Calculated properties

## Rh-Pt-Cu compound RhPtCu₄ (space group P4/mmm), (110) slab, 7.7-Å-thick slab
r2SCAN results
work function Φ: 4.96 eV

## AgInSn (space group R3m), (11-20) surface, 5.0 Å film
PBEsol results
work function Φ: 4.05 eV

## Ca-Y compound CaY₃, film, in (0001) orientation,, film thickness ca. 11 Å, {0001} surface in the underlying hexagonal setting, Sr substitution at the outermost Ca positions
SG4 results
work function Φ: 3.06 eV

## manganese iron boride Mn₂FeB₂ (space group P4/mbm), (101) slab, 6.4-Å-thick slab
HISS results
remark: doubtful
work function Φ: 4.08 eV

## Ba-Sr-Ca compound BaSr₄Ca₈ (space group C2/m), (010) slab, 8.5-Å-thick slab
r2SCAN results
work function Φ: 2.60 eV

## Ca-Rh compound Ca₂Rh (space group Fm-3m), (111) slab, 11.8-Å-thick slab
PBEsol results
work function Φ: 2.66 eV

## Sc-Zr-Pd compound Sc₂ZrPd (space group P4/mmm), (110) slab, 4.6-Å-thick slab
HISS results
work function Φ: 3.18 eV

## ordered W₀.₅Mo₀.₅, film, in (100) orientation,, slab thickness of about 8 Å
LDA results
work function Φ: 4.34 eV

## Zr-Au-Zn compound ZrAuZn₂ (space group F-43m), (110) slab, 11.4-Å-thick slab
PBEsol results
work function Φ: 4.37 eV

## scandium gold silicide ScAuSi (space group P-6m2), (11-20) slab, 8.4-Å-thick slab
HSE06 results
work function Φ: 4.22 eV

## (001) BBi₂Sc₄ surface (space group I4/mmm), 15.0-Å-thick slab
r2SCAN+SOC results
work function Φ: 2.93 eV

## scandium cobalt aluminum germanide Sc₂CoAl₄Ge₂ (space group I4/mmm), (100) slab, 8.0-Å-thick slab
LDA results
work function Φ: 4.38 eV

## Hf-Mo-Pd compound Hf₄MoPd (space group P4/mmm), (110) slab, 7.0-Å-thick slab
r2SCAN results
work function Φ: 4.23 eV

## Ca-Au-Al compound CaAu₂Al (space group R-3m), (11-20) slab, 4.5-Å-thick slab
HSE06 results
work function Φ: 3.05 eV

## Nb-Mo-Al compound NbMoAl₆ (space group C2/m), (010) slab, 5.8-Å-thick slab
HSE06 results
work function Φ: 4.35 eV

## Ta-Nb-Co compound TaNbCo (space group Fmmm), (110) slab, 8.5-Å-thick slab
SOGGA results
work function Φ: 4.17 eV